DFT results

## ZrTeS4 in C2/m, monoclinic, 2D form, 3 layers
rVV10 results
calculated lowest direct bandgap: 1.011 eV

## La3Cu4P4O2 in I4/mmm, tetragonal, neutral P on the Cu site (PCu), 26-atom cell, from the pure elements
DFT-PBEsol results
E_f: 1.7 eV

## In5Al2P7 in P1, triclinic, substitutional Si impurity at the In site (SiIn) (site 2 of 5), 1 in 10
DFT-r2SCAN results
remark: doubtful
ΔE_sub: 1.4 eV

## TaIrZn2 in F-43m, cubic, (110) surface plane, 8.7 Å film
DFT-HSE06 results
work function Φ: 4.6 eV

## SrCa4O5 in C2/m, (010) surface, 6.8 Å film
rigid-ion Morse (force field) results
surface energy σ: 1.3 J/m^2

## NiSe2 (nickel diselenide) in I41/amd, tetragonal, (001) surface plane, 9.7 Å film
SOGGA results
calculated bandgap energy: 0.0 eV

## Hf2In5 in P4/mbm
optB86b-vdW results
density of states N(E) averaged over approximately E_F ± 0.4 eV: 0.532 states/eV per atom

## BaIrAl4 in Pmma, orthorhombic
DFT-PBEsol results
bulk modulus: 63 GPa

## CuSeO4 (copper selenate) in C2/c, monoclinic, substitutional Te impurity at the Se site (TeSe), 1 in 6
DFT-PBEsol results
ΔE_sub: -0.1 eV

## BaV3O8 in P21/m, Ga substituting for V (site 3 of 3), 1 in 12
DFT-HSE06 results
calculated energy separation between the highest filled and lowest empty states: 1.644 eV
net μ_spin per cell: 2 Bohr magnetons
largest local spin magnetic moment μ_spin: 0.759 Bohr magnetons

## K2CdN12 in C2/m, monoclinic, neutral N vacancy defect (VN) (site 4 of 6), 45-atom cell
DD-r2SCANH results
remark: doubtful
calculated largest eigenvalue gap in the neighborhood of the Fermi level: 3.327 eV

## TiMoC in R3m, rhombohedral, (11-20) surface plane, 4.5 Å film
r2SCAN+SOC results
surface energy σ: 3.2 J/m^2

## Mn2Ta2O7 in C2/m, monoclinic, substitutional vanadium impurity at the Ta site, 1 in 6
DFT-r2SCAN results
remark: not the ground state
length of lattice vector a: 6.577 angstrom
unit-cell parameter b: 8.916 angstrom
length of lattice vector c: 5.311 angstrom
mean dopant–neighbour distance over the 4 closest atoms: 1.744 angstrom
change in average atomic volume: -2.051 %

## V2Cl3Br3 in P-62m, hexagonal, substitutional Ti impurity at the vanadium site (Ti_V), 25% Ti
SCAN+rVV10 results
density of states N(E) averaged over approximately E_F ± 0.4 eV: 0.376 states/eV per atom
spin polarization P close to the Fermi level: 98.51 %
net μ_spin per cell: 7 Bohr magnetons
largest local spin magnetic moment μ_spin: 2.136 Bohr magnetons

## MgSc2N in P63/mmc
DFT-PBEsol results
V/N: 17 A^3/atom

## MgPt3Ga3 in R-3, rhombohedral, (0001) surface plane, 11.5 Å film
r2SCAN+SOC results
remark: doubtful: it includes the strain energy of another functional's geometry
surface energy σ: 1.1 J/m^2

## V9Ir in C2/m, monoclinic, (010) surface plane, 8.4 Å film
DFT-HSE06 results
calculated bandgap energy: 0.0 eV

## TaRh2Al in P4/mmm, (110) surface, 10.2 Å film
r2SCAN+SOC results
work function Φ: 4.7 eV

## ilmenite-type magnesium metasilicate, substitutional Rh impurity at the Mg site (RhMg), 1 in 14
DFT-HSE06 results
remark: doubtful: differences from other cells or methods may come from unequal k-meshes, smearings or other settings
largest local spin magnetic moment μ_spin: 0.787 Bohr magnetons

## L21 MnCo2Ge, substitutional Pt impurity at the Ge site (PtGe), 1 in 8
DFT-PBEsol results
ΔE_sub: 1.2 eV

## Pt3TeS2Se3 in P3m1, neutral Se interstitial, 36-atom cell
BEEF-vdW results
density of states N(E) averaged over approximately E_F ± 0.4 eV: 0.263 states/eV per atom

## Ga2AlN2P in Imm2
DFT-HSE06 results
V/N: 14 A^3/atom

## clinopyroxene manganese metagermanate, (001) surface plane, 10.3 Å film
DFT-PBEsol results
remark: not the ground state
surface energy σ: 1.0 J/m^2

## Ca2MgSe3 in Immm, orthorhombic, (100) surface plane, 4.0 Å film
r2SCAN+D3(BJ)-ATM results
surface energy σ: 0.8 J/m^2